Calculated properties

Formula & Space group & Case & Theory & Electron work function [eV] \\
\hline
Y$_5$Ir$_2$In$_4$ & Pbam & (110) slab, terminated by In over Y & DFT-r2SCAN & 3.2 \\
Sr$_2$CaAg$_2$ & P4/mbm & (100) slab, terminated by a half-occupied layer of Ca over Ag & DFT-r2SCAN & 2.7 \\
D022 Mn$_3$Ge & - & (101) slab, terminated by a half-occupied layer of Mn over Mn and Mn & DFT-r2SCAN & 4.0 \\
ordered HgTe$_{0.8}$S$_{0.2}$ & R3m & (10$\bar{1}$1) slab, terminated by a half-occupied layer of Hg over Te, Hg and S & r2SCAN+rVV10 & 4.2 \\
AgPdRhO4 & Imma & (110) surface, ending in 2 O over PdRh & DFT-r2SCAN & 5.5 \\
TaPtAl & F-43m & (110) surface, ending in TaPtAl over TaPtAl & DFT-r2SCAN & 4.4 \\
umangite (Cu$_3$Se$_2$) & - & (100) slab, terminated by a half-occupied layer of Cu over Cu and Se & DFT-r2SCAN & 5.1 \\
V9O17 & P-1 & (1-11) surface, ending in O over 2 O and V & DFT-r2SCAN & 5.1 \\